DFT results

* gas-phase ion-pair formation e⁻ + GeCl2(SMe2) → GeCl(SMe2)⁺ + Cl⁻ + e⁻: PBE0-D3(BJ)//ωB97X-D3(BJ) (remark: not checked against measurements) thermochemical threshold energy at 0 K 6.78 eV
* α-cristobalite SiO2(101) with 4.9 single silanols per nm², C atom (in CF2O; bonded to 2 F and O, and to O of the surface) of reacted COF2 (turned into CHF2O2 (with OH from the slab, on Si)), coverage 0.61 per nm²: r2SCAN+rVV10 (remark: other products may be lower) shortest bond length C-F 1.34 Å, longest bond length C-F 1.36 Å, bond length C-O 1.36 Å, bond length C-O (to the surface) 1.35 Å, height above the adsorbate-free surface's top heavy atom 0.8 Å
* gas-phase dissociative ionization e⁻ + ZnH(NMe2) → Zn(NMe2) + H⁺ + 2 e⁻: CCSD(T)//ωB97X-D3(BJ) (remark: not checked against measurements) thermochemical threshold energy at 0 K 17.12 eV
* H adatom on Mo(110) precovered with 7.1 CO per nm², surface cell area 1.12 nm²: r2SCAN+rVV10//rev-vdW-DF2 (remark: the same calculation in rev-vdW-DF2 missed its lab check on clean surfaces) formation energy (against H2(g)) -0.65 eV, change in adsorption energy from the clean surface (positive if weaker) 0.16 eV
* 4H-SiC(0001), with one OH on each top Si atom, recoil ejection of OH from the surface, individual trajectory after a 6.957 eV surface-normal kick toward the vacuum on OH as a whole, linked to the slab by 1 O–Si bond, its O located 0.41 Å below the uppermost atom, 0.98 nm² cell at 0 K: r2SCAN molecular dynamics kinetic energy of the OH along the normal (at 6.34 fs) 5.21 eV, kinetic energy of the OH along the normal (at 13.87 fs) 3.32 eV, kinetic energy of the OH along the normal (at 22.73 fs) 2.12 eV, kinetic energy of the OH along the normal (at 33.23 fs) 1.51 eV, kinetic energy of the OH along the normal (at 46.73 fs) 1.14 eV, kinetic energy of the OH along the normal (at 61.73 fs) 0.97 eV
* IGZO (space group R3m, #160), gallium-site boron, ordered cell, neutral defect density 1e20 cm⁻³: HSE06 (partly with r2SCAN force constants) + T-matrix and Boltzmann transport (remark: the same calculation in r2SCAN missed its lab check; the real, disordered material conducts heat much less well) mean phonon-defect scattering rate (0.5 THz) 0.024 ns⁻¹, mean phonon-defect scattering rate (1 THz) 0.30 ns⁻¹, mean phonon-defect scattering rate (1.5 THz) 1.5 ns⁻¹, mean phonon-defect scattering rate (2 THz) 6.8 ns⁻¹, mean phonon-defect scattering rate (3 THz) 59 ns⁻¹, mean phonon-defect scattering rate (4 THz) 77 ns⁻¹
* face-centered cubic Ir(111) with one adsorbed Ta atom in each surface cell, slab cell with in-plane area A = 102 Å^2: LAK + Boltzmann transport (remark: the same calculation in r2SCAN missed its lab check) diffuseness 1 - p of electron scattering (share of drift momentum lost, 0 if specular) 0.728, added resistivity times thickness per surface of a thick film 4.31 μΩ cm nm, diffuse-scattering cross-section per defect 25.6 Å², rise in resistivity times thickness over the clean surface's, scaled to one defect per nm² 1.52 μΩ cm nm
* indium gallium oxide (amorphous, 2 In per 1 Ga), O atom (bonded to 3 In and 1 Ga; 3.20 Å from the defect) at an O vacancy (charge 0; the missing O was bonded to 1 In and 2 Ga; nearest metals In at 1.7 Å, Ga at 1.8 Å, Ga at 2.5 Å, Ga at 3.3 Å and In at 3.4 Å): HSE06 on r2SCAN geometries (remark: such values missed their lab check; a learned potential made the glass; includes a lasting rearrangement of the glass) quadrupole coupling C_Q of ¹⁷O 3.38 MHz
* wurtzite ZnO containing 25 at.% calcium relative to total cations, (0001) film, 0% epitaxial strain, one Zn36Ca12O48 SQS supercell: LDA (remark: the same calculation in r2SCAN+rVV10 missed its lab check) optical permittivity perpendicular to c 4.32, optical permittivity along c 4.36
* Ru/1T-TiS2 monolayer with one upper-face S monovacancy (one Ru atom, no substrate), transition-state structure for through-plane migration across the sheet: r2SCAN+rVV10 height above the sheet's mid-plane -0.05 Å, Bader charge of Ru 0.11 e, Hirshfeld moment of Ru 0.02 μB, net spin moment 1.95 μB, shortest Ru-S distance 2.30 Å, shortest Ru-Ti distance 2.43 Å
* amorphous Ga-Zn oxide (Ga:Zn = 5:1), O atom (bonded to 2 Ga and 1 Zn; 2.80 Å from the defect) at interstitial H (charge +1; as a hydroxyl; nearest metals Ga at 2.5 Å, Ga at 2.5 Å, Zn at 2.6 Å, Zn at 2.9 Å and Ga at 3.1 Å): r2SCAN (remark: not checked against measurements; a learned potential made the glass; without the cell's charged background, about 0.2 eV higher per unit of positive charge; with the core hole its sign may differ) initial-state O 1s binding-energy shift (relative to its element's mean in the defect-free film) 0.05 eV, initial-state O 1s binding-energy shift (relative to the same atom without the defect) 0.21 eV
* the reaction CHNH2* → CHNH* + H* on Si-terminated tetragonal MoSi2(112): r2SCAN+rVV10//rev-vdW-DF2 (remark: the same calculation in rev-vdW-DF2 missed its lab check; the surface itself rearranges) activation barrier from the adsorbed reactant 1.02 eV
* reaction W((CH3)3CN)2(N(CH3)2)2* → W((CH3)3CN)2(CH3NCH2)(N(CH3)2)* + H* on Si-terminated tetragonal WSi2(112): r2SCAN+rVV10//rev-vdW-DF2 (remark: this method puts whole depositions too far uphill) reaction energy (each species adsorbed separately) -0.51 eV
* beta-gallium sesquioxide, gallium monovacancy next to gallium-site germanium, charge 0, spin 1, on the Ga site with 4 O at a mean 1.84 Å and the Ga site with 4 O at a mean 1.84 Å, about C2h symmetry, nucleus: Ga with 6 O at 1.92 to 2.08 Å, 1.98 Å from the atom with the most spin, mean of 4 alike: DD-PBE0 on HSE06 geometries quadrupole coupling eQVzz/h of ⁶⁹Ga 11.6 MHz, net spin on the atom (in its Voronoi cell) -0.006 electrons
* Ti-doped antipolar orthorhombic Pbca HfO2 with 6.25% of the cation sites occupied by Ti, -2% biaxial strain relative to the polar phase's (001) plane, lowest-energy orientation for this phase, one Hf30Ti2O64 SQS cell: r2SCAN+rVV10 volume per cation site 32.63 Å³, mean in-plane stress (positive if tensile) 0.8 GPa
* titanium(III) nitride (space group Fm-3m, #225), titanium-site tantalum: RPBE on r2SCAN geometries (remark: not checked against measurements) solution energy (against bulk Ta and bulk Ti) 1.47 eV
* elemental tantalum (space group Im-3m, #229), freestanding (100) thin film (t = 1.16 nm), 7 monolayers: PBEsol on rescaled r2SCAN geometries (remark: not checked against measurements) excess energy over the bulk crystal (0 K) 0.541 eV/atom, excess energy per nominal surface area (0 K) 2.81 J/m²
* TaNF3* → TaF3* + N* on ε-TaN(10-11) (N-terminated): harmonic transition-state theory on optB88-vdW//rev-vdW-DF2 (remark: the same calculation in rev-vdW-DF2 missed its lab check on barriers) log10 of the forward rate constant in s⁻¹ (200 °C) -29.3, log10 of the forward rate constant in s⁻¹ (300 °C) -21.9, log10 of the forward rate constant in s⁻¹ (400 °C) -16.7, log10 of the backward rate constant in s⁻¹ (300 °C, per site at unit coverages) -14.2
* amorphous indium gallium zinc oxide with an atomic ratio of In:Ga:Zn = 1:1:4, O atom (neighbours Zn at 1.95 Å (which has 4 O), Zn at 1.97 Å (3 O), Zn at 2.00 Å (4 O), In at 2.30 Å (5 O); 1.88 Å from the defect) at an O vacancy (charge +2; the missing O was bonded to 1 In and 3 Zn; nearest metals In at 2.0 Å, Zn at 2.4 Å, Zn at 2.4 Å, Zn at 2.5 Å and Zn at 3.1 Å), 1 eV broadening applied, energy calibrant: measured ZnO peak: r2SCAN with half a core hole (remark: such values missed their lab check; a learned potential made the glass) onset of the O K-edge absorption (where the cross-section reaches 0.25 Mb) 531.69 eV, centroid of the O K-edge absorption (over 528 to 548 eV) 538.55 eV, peak energy of the O K-edge absorption (1st of 3 peaks) 533.5 eV, peak energy of the O K-edge absorption (2nd of 3 peaks) 536.2 eV, peak energy of the O K-edge absorption (3rd of 3 peaks) 541.4 eV
* CH2CNCH2 on the mixed aluminum/rhodium-terminated RhAl (110) surface: rev-vdW-DF2 net Bader charge on the adsorbate -1.22 e, work function change on adsorption (one adsorbate per 1.01 nm²) -0.59 eV, highest harmonic wavenumber of the adsorbate 3113 cm-1
* fcc Rh(111) / 1 atomic plane of hcp Ti(0001) / fcc Rh(111) junction, stacking sequence from the bottom, 16:13:16 surface-cell match, coherency strain at most 1%, relative azimuthal rotation of close-packed rows between neighbours 14° then 14°, twin relationship between the leads: r2SCAN (remark: an idealized interface) interlayer spacing (between the Ti and the upper Rh) 2.06 Å, shortest Ti-Rh distance (between the Ti and the upper Rh) 2.30 Å
* one Zn atom on free-standing graphene with a divacancy: r2SCAN+rVV10 (remark: not checked against measurements; a trap on the path costs more to leave) barrier to pass through the sheet from where it lands 0.24 eV
* amorphous In-Ga-Zn oxide (In:Ga:Zn = 1:2:1), O atom (bonded to 1 In, 1 Ga and 2 Zn at 1.91 to 2.27 Å), defect-free, quenched sample 3: r2SCAN (remark: such values missed their lab check; a learned potential made the glass) quadrupole coupling C_Q of ¹⁷O 3.57 MHz, field-gradient asymmetry η 0.24
* amorphous silicon nitride with 20 at.% incorporated H (SiN:H, simulated as Si44N62H26), one Xe atom: r2SCAN+rVV10 (remark: not checked against measurements; the glass is a bond-switching model; in some cells counted from a lower form of the glass) solution energy at the lowest site (from the free gas, negative if bound, median over 5 cells) 0.78 eV, solution energy at the lowest site with zero-point energy (from the free gas, negative if bound, median over 5 cells) 0.79 eV
* GaAs (space group F-43m), As on Ga's site at the intrinsic stacking fault on (111), charge 0, relative to its site in the bulk: r2SCAN (VASP) (remark: not checked against measurements) site energy (0.4 Å from the fault's middle towards the cation face, in hexagonal stacking) -0.180 eV, site energy (2.9 Å from the fault's middle towards the anion face, in hexagonal stacking) -0.044 eV, site energy (3.7 Å from the fault's middle towards the cation face, in cubic stacking) -0.111 eV, site energy (10.2 Å from the fault's middle towards the cation face, in cubic stacking) -0.006 eV
* the gas-phase reaction Si(tBu)(OMe)3 → SiH(OMe)3 + Me2C=CH2: transition-state theory on ωB97M(2)//PBE0-D3(BJ) (remark: not checked against measurements) log10 of the high-pressure rate constant in s⁻¹ (200 °C) -26.0, log10 of the high-pressure rate constant in s⁻¹ (300 °C) -19.3, log10 of the high-pressure rate constant in s⁻¹ (400 °C) -14.5
* intermediate formed when Al(CH3)2Cl undergoes gas-phase ligand exchange with AlI3 to yield Al(CH3)2I and AlClI2, singlet spin state, old bonds retained alongside the new: ωB97X-D3(BJ) Al-Cl distance (bond that the reaction breaks) 2.33 Å, Al-Cl Mayer bond order (bond that the reaction breaks) 0.58, Al-I distance (bond that the reaction breaks) 2.58 Å, Al-I Mayer bond order (bond that the reaction breaks) 0.79, Al-I distance (bond that the reaction forms) 2.67 Å, Al-I Mayer bond order (bond that the reaction forms) 0.58
* H interstitial near the amorphous HfO2/amorphous In3GaZn2O8 interface, within amorphous HfO2, 0.1 Å off interface 2, attached to 1 O in charge state q = +1, to 1 Hf and 1 In in charge state q = -1: r2SCAN (remark: one site in one model; one charge is only metastable; its depth differs with its charge; the same calculation in HSE06 missed its lab check) transition level above valence band of amorphous In3GaZn2O8 (+1/-1) 2.42 eV
* CH2NH(ads) on Al3Ta(110) with Al termination: detailed balance with unit sticking on optB88-vdW//rev-vdW-DF2 (remark: the same calculation in rev-vdW-DF2 missed its lab check on binding energies) log10 of the desorption rate constant in s⁻¹ (200 °C) 1.8, log10 of the desorption rate constant in s⁻¹ (300 °C) 4.6, log10 of the desorption rate constant in s⁻¹ (400 °C) 6.5
* polar orthorhombic (Pca21) ZrO2 with Zn on 3.12% of the cation sites and compensating vacancies on 1.56% of the O sites, (001) film at 0% biaxial strain, one quasi-random Zr31ZnO63 cell, single domain, axis 1 the long one and 3 along the polarization as counted from fluorite: r2SCAN (remark: not checked against measurements) piezoelectric constant e33 -1.31 C/m², piezoelectric constant e31 -1.86 C/m², piezoelectric constant e32 -1.89 C/m², piezoelectric constant e15 -0.26 C/m², piezoelectric constant e24 0.69 C/m²
* gas-phase Si2H6 activation by Ru(CO)4 through oxidative addition to yield Ru(SiH3)2(CO)4: transition-state theory with Eckart tunneling on PW6B95-D3(BJ)//ωB97X-D3(BJ) (remark: the same calculation in ωB97M-V missed its lab check on rates; overstated, as the saddle lies below the reactants; may be far slower at low pressure) log10 of the rate constant in cm³ molecule⁻¹ s⁻¹ (100 °C, high-pressure limit) -13.2, log10 of the rate constant in cm³ molecule⁻¹ s⁻¹ (200 °C, high-pressure limit) -13.6, log10 of the rate constant in cm³ molecule⁻¹ s⁻¹ (300 °C, high-pressure limit) -13.8, log10 of the rate constant in cm³ molecule⁻¹ s⁻¹ (400 °C, high-pressure limit) -14.0
* Zr at the Cu/β-Si3N4 coincidence phase boundary, (111) plane of Cu against (0001) plane of β-Si3N4, solute occupying the most open Cu site, one per 0.50 nm², surface cells matched 9:1, rotated by 0°, Si3N4 strained -0.3% and -0.3%: r2SCAN (remark: not checked against measurements; an idealized interface, with no sites tried inside the Si3N4; the solute relaxes over 1 Å off that site) segregation energy from a substitutional site in bulk Cu (negative if bound) -1.07 eV